Calculated properties

[r²SCAN] hexagonal Ru (space group P63/mmc), Al_Ru–S_Ru defect pair, 96-site supercell, pair separation 3.73 Å, lattice-site separation 4.27 Å, 3 common host neighbors: relaxation volume difference ΔΩ_rel (pair minus sum of isolated defects) = 0.9 Å³, greatest distance moved by a host atom = 0.06 Å, q_Bader(Al) = 2.00 e, closest Al-Ru contact = 2.66 Å, offset Δr(Al) from the lattice site = 0.02 Å, q_Bader(S) = -0.50 e
[r²SCAN] NiAl (space group Pm-3m), Cu-O pair (Cu on Ni's site and O off-centre on a vacant Ni site), CsCl type structure, 108-site supercell, 3.12 Å apart, on lattice sites 2.86 Å apart, sharing 2 host neighbours, O beside 4 Al and 1 Ni: relaxation volume difference ΔΩ_rel (pair minus sum of isolated defects) = 0.2 Å³, greatest distance moved by a host atom = 0.29 Å, q_Bader(Cu) = -1.57 e, closest Cu-Al contact = 2.48 Å, offset Δr(Cu) from the lattice site = 0.07 Å, q_Bader(O) = -1.71 e
[r²SCAN] cubic Mo (space group Im-3m), complex formed by two interstitial hydrogen atoms, supercell of 108 sites, pair distance 2.75 Å, 1 shared host neighbour, each H with 4 neighbouring Mo: relaxation volume difference ΔΩ_rel (pair minus sum of isolated defects) = 0.0 Å³, greatest distance moved by a host atom = 0.10 Å, q_Bader(H) = -0.53 e, closest H-Mo contact = 1.83 Å